DFT results

tetragonal Pd5InTe (space group #123)
functional: DFT (r2SCAN)
elastic stiffness constant C11: 172 GPa
elastic stiffness constant C12: 111 GPa
elastic stiffness constant C13: 128 GPa
elastic stiffness constant C33: 169 GPa
elastic stiffness constant C44: 57.3 GPa
elastic stiffness constant C66: 43.6 GPa